{"formula": "P6/mmm YSi2(10-11) deposited on P-3m1 CaMg2As2(0001)", "xc": "r²SCAN+rVV10", "minimum interfacial distance [Å]": 2.44, "interface dipole [eV]": 0.734}
{"formula": "I4_1md NbAs(101) deposited on C2/m MnPS3(001)", "xc": "r²SCAN+rVV10", "minimum interfacial distance [Å]": 2.81, "interface dipole [eV]": 0.191}
{"formula": "P-3m1 Sc2C(0001) deposited on P-42_1m BaS3(001), lattice match 2", "xc": "r²SCAN+rVV10", "minimum interfacial distance [Å]": 2.45, "interface dipole [eV]": -0.0400}
{"formula": "P6_3/mmc TaS2(0001) deposited on Fm-3m LiI(110), lattice match 3", "xc": "r²SCAN+rVV10", "minimum interfacial distance [Å]": 3.22, "interface dipole [eV]": 0.240}
{"formula": "I4/mcm Ni2B(110) deposited on Fm-3m KI(100)", "xc": "r²SCAN+rVV10", "minimum interfacial distance [Å]": 2.62, "interface dipole [eV]": 2.16}
{"formula": "Fm-3m Au(111) on F-43m GaP(111)A, fit 2", "xc": "r²SCAN+rVV10", "minimum interfacial distance [Å]": 2.35, "interface dipole [eV]": -0.0871}
{"formula": "Pm-3m ScAl3(100) deposited on R-3m RbDyS2(10-11), lattice match 3", "xc": "r²SCAN+rVV10", "minimum interfacial distance [Å]": 2.54, "interface dipole [eV]": 1.66}
{"formula": "Fd-3m Si(111) on I41/a CaMoO4(101), fit 4", "xc": "r²SCAN+rVV10", "minimum interfacial distance [Å]": 1.73}
{"formula": "Fm-3m Al(100) deposited on Ia-3 Gd2O3(110), lattice match 2", "xc": "r²SCAN+rVV10", "minimum interfacial distance [Å]": 1.78, "interface dipole [eV]": 3.00}
{"formula": "I4/mcm Fe2B(101) on F-43m BeS(110)", "xc": "r²SCAN+rVV10", "minimum interfacial distance [Å]": 2.08, "interface dipole [eV]": -0.528}
{"formula": "Fm-3m Ag(100) deposited on I-4 Cu2ZnGeTe4(100), lattice match 3", "xc": "r²SCAN+rVV10", "minimum interfacial distance [Å]": 2.65, "interface dipole [eV]": -0.296}
{"formula": "Cmcm NbB(010) deposited on P4_2/mnm MnF2(100)", "xc": "r²SCAN+rVV10", "minimum interfacial distance [Å]": 2.09, "interface dipole [eV]": -0.949}
{"formula": "I4/mmm In(101) deposited on F-43m InAs(111)A", "xc": "r²SCAN+rVV10", "minimum interfacial distance [Å]": 2.62, "interface dipole [eV]": -0.755}
{"formula": "Fm-3m Au(100) deposited on Pnma LaYO3(100)", "xc": "r²SCAN+rVV10", "minimum interfacial distance [Å]": 2.28, "interface dipole [eV]": 1.36}
{"formula": "Im-3m W(100) deposited on Ibam Ba2ZnAs2(010), lattice match 2", "xc": "r²SCAN+rVV10", "minimum interfacial distance [Å]": 2.61, "interface dipole [eV]": 2.50}
{"formula": "Pm-3m SrHg(100) deposited on Fm-3m NaCl(100)", "xc": "r²SCAN+rVV10", "minimum interfacial distance [Å]": 3.06, "interface dipole [eV]": 1.41}
{"formula": "Fm-3m Ag(100) deposited on P2_1/c ZrO2(110)", "xc": "r²SCAN+rVV10", "minimum interfacial distance [Å]": 2.39, "interface dipole [eV]": 0.728}
{"formula": "Pm-3m ErMg(110) on F-43m ZrCoBi(110)", "xc": "r²SCAN+rVV10", "minimum interfacial distance [Å]": 2.61, "interface dipole [eV]": 0.0717}
{"formula": "Pm-3m ScPt3(100) deposited on P6_3mc BeO(10-10)", "xc": "r²SCAN+rVV10", "minimum interfacial distance [Å]": 2.15, "interface dipole [eV]": 0.620}
{"formula": "Im-3m Ir3Ge7(100) deposited on P4_2/nmc HgI2(001)", "xc": "r²SCAN+rVV10", "minimum interfacial distance [Å]": 2.53, "interface dipole [eV]": -0.349}
{"formula": "Pnma BiCuS2(001) deposited on Fd-3m Si(100)", "xc": "r²SCAN+rVV10", "minimum interfacial distance [Å]": 2.29}
{"formula": "Fm-3m Au(111) deposited on Fd-3m La2Zr2O7(110)", "xc": "r²SCAN+rVV10", "minimum interfacial distance [Å]": 2.20, "interface dipole [eV]": 1.41}
{"formula": "R-3m Bi(01-12) on P4/nmm PrOBr(001)", "xc": "r²SCAN+rVV10", "minimum interfacial distance [Å]": 3.67, "interface dipole [eV]": 0.0432}
{"formula": "P6_3/mmc Mg(0001) deposited on P6_3mc CdS(0001)A", "xc": "r²SCAN+rVV10", "minimum interfacial distance [Å]": 2.43, "interface dipole [eV]": -0.754}
{"formula": "Pm-3m NdZn(111) on P-3m1 BaMg2P2(0001)", "xc": "r²SCAN+rVV10", "minimum interfacial distance [Å]": 2.48, "interface dipole [eV]": 0.836}
{"formula": "Pm-3m CoGa(110) deposited on Fm-3m BaTe(100)", "xc": "r²SCAN+rVV10", "minimum interfacial distance [Å]": 2.77, "interface dipole [eV]": 1.94}
{"formula": "P6_422 TaSi2(0001) deposited on P3_221 SiO2(10-10)", "xc": "r²SCAN+rVV10", "minimum interfacial distance [Å]": 1.67}
{"formula": "Cmcm SrSn(111) deposited on I4/mcm KN3(100), lattice match 2", "xc": "r²SCAN+rVV10", "minimum interfacial distance [Å]": 2.57, "interface dipole [eV]": 0.875}
{"formula": "Fm-3m Al(111) deposited on Pnma Ca2Ge(001)", "xc": "r²SCAN+rVV10", "minimum interfacial distance [Å]": 2.55, "interface dipole [eV]": 1.40}
{"formula": "P6_3/mmc Hf(0001) deposited on Pn-3m Ag2O(110)", "xc": "r²SCAN+rVV10", "minimum interfacial distance [Å]": 1.91, "interface dipole [eV]": 0.208}
{"formula": "I4_1/amd ScVO4(101) deposited on Fd-3m Si(111), lattice match 2", "xc": "r²SCAN+rVV10", "minimum interfacial distance [Å]": 1.72}
{"formula": "Fd-3m YRh2(111) on P63/mmc BN(0001)", "xc": "r²SCAN+rVV10", "minimum interfacial distance [Å]": 2.23, "interface dipole [eV]": 0.354}